DFT results

We ran r2SCAN+rVV10 on cubic TiN(100) grown on orthorhombic FeSe2(101) (remark: this method failed a lab check: work of separation) and found that its ideal work of separation (W_sep) is 1.13 J m-2.

When cubic RbBr(100) grown on wolframite-type ZnWO4(010) is calculated with r2SCAN+rVV10, the ideal work of separation (W_sep) is 0.573 J m-2, the d_min (film–substrate) is 2.79 angstrom and the interface dipole is -1.39 eV.